{"compound": "trigonal Cl6KMnRb", "space_group": "P312", "method": "r²SCAN+U+rVV10", "volume per atom [Å3/atom]": 31.5}
{"compound": "tetragonal FeRhSe2", "space_group": "P-4m2", "method": "r²SCAN+rVV10", "volume per atom [Å3/atom]": 20.0}
{"compound": "tetragonal Ir4NiW5", "space_group": "P4/mmm", "method": "r2SCAN", "volume per atom [Å3/atom]": 14.6}
{"compound": "triclinic Ag2Au2Pd", "space_group": "P-1", "method": "r2SCAN", "volume per atom [Å3/atom]": 16.9}
{"compound": "trigonal Ag2F9FeRb3", "space_group": "P-3m1", "method": "r²SCAN+U", "volume per atom [Å3/atom]": 16.3}
{"compound": "orthorhombic Mg3Pt2Y", "space_group": "Pmc2_1", "method": "r2SCAN", "volume per atom [Å3/atom]": 19.9}
{"compound": "monoclinic InIr2O6", "space_group": "P2_1/m", "method": "r2SCAN", "volume per atom [Å3/atom]": 11.5}
{"compound": "trigonal Cu2Mg3Pd", "space_group": "P-3m1", "method": "r2SCAN", "volume per atom [Å3/atom]": 15.4}